DFT results

(Na, Ta) co-substituted perovskite SrTiO<sub>3</sub> (2 Na on Sr sites and 2 Ta on Ti sites per 8 formula units), a single unstressed quasi-random cell / PBEsol (remark: not checked against measurements) / ΔE<sub>f</sub> w.r.t. 0.75 SrTiO<sub>3</sub> + 0.25 NaTaO<sub>3</sub> (both perovskite) 43.8 meV per formula unit